Calculated properties

Compound & Space group & Case & Functional & Remark & Result \\
\hline
(010) TaMo surface & Cmmm, #65 & film 6.9 angstroms in thickness & PET-OMAD-S (machine-learned potential) & - & surface energy σ 2.79 J/m2 \\
Cu$_4$ZrPd$_3$ & Im$\bar{3}$m, #229 & - & EAM (force field) & - & bulk modulus 130 GPa \\
Hf$_2$TeSe$_3$ & P$\bar{3}$m1, #164 & 2D form, number of layers: 1 & r2SCAN+rVV10 & - & computed band gap 0.24 eV \\
(100) MgZn$_2$S$_2$Se surface & I$\bar{4}$m2, #119 & film 8.0 angstroms in thickness & DFT-PBE & - & ionization potential 6.00 eV \\
HfC (hafnium(IV) carbide) & P6$_3$mc, #186 & $\mathrm{N_{C}}$ defect (site 1 of 2), 6.25% N doping & DFT-PBE & - & a-axis lattice constant 3.659 Å; unit cell dimension c 10.78 Å; mean distance between the dopant and its 4 nearest neighbours 2.156 Å; relative change in mean atomic volume -0.583 % \\
EuPbTe$_2$ & R$\bar{3}$m, #166 & $\mathrm{Pb_{Eu}}^{0}$ defect, supercell size: 28 atoms & DFT-PBE & - & total spin magnetic moment of the cell 42 μ_B; highest spin moment of any atom 6.634 μ_B \\
WSSe & - & $\mathrm{v_{S}}^{0}$ defect (site 2 of 3) in a sheet, supercell size: 27 atoms & DFT-PBE & - & computed largest energy gap near the Fermi level 1.184 eV; computed E$_{gap}$ (HOMO-LUMO) 1.184 eV \\
Fe$_3$Co & P4/mmm, #123 & - & DFT-PBE & doubtful & density of states within about 0.4 eV of the Fermi energy 0.592 states/eV per atom \\
(110) CuScSe$_2$ surface & I$\bar{4}$2d, #122 & film 6.0 angstroms in thickness & DFT-PBEsol & - & ionization potential 5.40 eV \\
W$_6$Re & C2/m, #12 & vanadium substituting for tungsten (next to 2 Re and 6 W), 16.7% V doping & PBEsol+SOC & - & density of states within about 0.4 eV of the Fermi energy 0.563 states/eV per atom \\
TiSiC$_2$ & P3m1, #156 & $\mathrm{Si_{C}}^{0}$ defect (next to 3 Si and 1 Ti), supercell size: 36 atoms & DFT-PBEsol & - & computed largest energy gap near the Fermi level 0.419 eV; computed E$_{gap}$ (HOMO-LUMO) 0.419 eV \\
(010) TiPtSi$_2$ surface & Pmn2$_1$, #31 & film 5.5 angstroms in thickness & PBE+rVV10L & - & WF 4.18 eV \\
(10$\bar{1}$1) Ta$_2$VN$_3$ surface & P$\bar{6}$2m, #189 & film 7.2 angstroms in thickness & DFT-PBE & doubtful: it includes the strain energy of another functional's geometry & surface energy σ 2.40 J/m2 \\
stannite copper cadmium germanium selenide & I$\bar{4}$2m, #121 & $\mathrm{v_{Ge}}^{0}$ defect, supercell size: 32 atoms & DFT (r2SCAN) & doubtful: the moment doesn't fit the electron count, so bands are partly filled on this k-mesh & total spin magnetic moment of the cell 0.528 μ_B; highest spin moment of any atom 0.028 μ_B \\
alpha-tin(II) oxide & P4/nmm, #129 & - & revPBE+D3(BJ) & - & density of states within about 0.2 eV of the Fermi energy 0.039 states/eV per atom \\
HfZr$_2$S$_6$ & C2/m, #12 & 2D form, number of layers: 1 & rev-vdW-DF2 & - & ionization potential 6.69 eV \\